Ta8Nb2Pd (space group C2/m), +0.8% uniaxial strain along [010]
functional: SevenNet-0 (machine-learned potential)
cell volume per atom: 18.0 Å³/atom

Ra2SH2 (space group I4/mmm)
functional: TASK
median optical transition energy: 8.248 eV

BaSrZr2O6 (space group Amm2)
functional: DFT (PBEsol)
remark: doubtful: the result may have an error that comes from the set-up or the analysis
conduction-band effective mass: 0.58 m0

YSc2Al2N5 (space group C2/m), -0.5% biaxial strain in the (001) plane
functional: DFT (PBEsol)
remark: doubtful
conduction-band effective mass: 0.35 m0

Ta2Co3NiSi4 (space group P-4m2)
functional: PET-OMat-S (machine-learned potential)
Voigt–Reuss–Hill shear modulus: 86.71 GPa
modulus of elasticity (Hill average): 227.4 GPa
elastic stiffness c11: 285.7 GPa
elastic stiffness c12: 156.7 GPa
elastic stiffness c13: 150.8 GPa
elastic stiffness c33: 323.4 GPa

baddeleyite-type TaNO, at 10 GPa
functional: r2SCAN+SOC
calculated VBM–CBM gap: 2.31 eV
observed: TaNO (P21/c) at ambient pressure: band gap 2.5 eV

Hf2TiS5Se (space group P3m1)
functional: MN15-L
onset of the high-absorption region (α ≥ 10/μm): 1.945 eV
spectral reflectance at 589 nm: 37.17 %
real part of the complex refractive index at 589 nm: 3.945
optical constant k at λ = 589 nm: 0.814
real part of the complex refractive index at 193 nm: 2.236
optical constant k at λ = 193 nm: 1.443

theta-Al2O3, +3.6% uniaxial strain along [100], other dimensions held
functional: BEEF-vdW
calculated VBM–CBM gap: 4.39 eV
observed: unstrained Al2O3 (θ, C2/m): band gap 7.4 eV

NiCo4Pd (space group P3m1)
functional: PET-OMat-S (machine-learned potential)
frequency of the lowest Γ-point optical mode (negative values denote imaginary frequencies): 64.28 cm-1

BaOsFeO6 (space group P-31m)
functional: r2SCAN meta-GGA
net magnetic moment μ: 0.30 μB per atom

C16H8Br2P2O2 (space group P2_1/c)
functional: rVV10
remark: doubtful: the cells may differ in a second way, such as a distortion that only some of them made, so their differences needn't come from the stated change; without LO-TO splitting
maximum zone-center phonon frequency (no LO-TO splitting): 3363 cm-1

Y2Pd3ZnSi4 (space group P-4m2)
functional: HSE06 hybrid DFT
mean density of states in a window of roughly ±0.2 eV centred on EF: 0.241 states/eV per atom